DFT results

Within r2SCAN+rVV10, a 180° ferroelectric domain wall lying in the (10-10) plane of wurtzite MgSe (IDB* zigzag inversion domain boundary, -3% biaxial strain perpendicular to the c axis) is found to have an average bond length of Mg in the domain interior of 2.540 Å, a mean Mg bond length at the domain wall of 2.532 Å and an average bond distance around Mg in the transition state of domain-wall migration of 2.514 Å.
Within r2SCAN+rVV10, Be-substituted rocksalt MgO (1 Be_Mg per 16-f.u. cell) (epitaxial (111) film at -2% misfit strain, monoclinic Cm) (remark: not checked against measurements) is found to have an avg. bond distance for Mg of 2.067 Å, a shortest nearest-neighbour bond length at Mg sites of 2.018 Å, an ECoN(Mg) of 5.9, a largest Mg displacement magnitude u_max from ideal positions of 0.08 Å, an avg. bond distance for Be of 1.673 Å and a shortest nearest-neighbour bond length at Be sites of 1.672 Å.